Simulation summary

GGA-PBEsol gives the band of the C-O stretch of O bonded to C and Hf (mixed with the rock of CH3 bonded to C; the higher in wavenumber of 2 such; one mode per cell) at the reacting site after the step O-H* + Hf(OiPr)4 → O-Hf(OiPr)3* + iPrOH on α-cristobalite SiO₂(101) slab bearing 4.9 single silanols (≡Si-OH) per square nanometer of surface (supercell cross-section 1.6 nm²) (remark: another conformer than in r2SCAN+rVV10; the product may have lower forms) a ⟨d⟩ of the stretching bonds of 1.413 Å.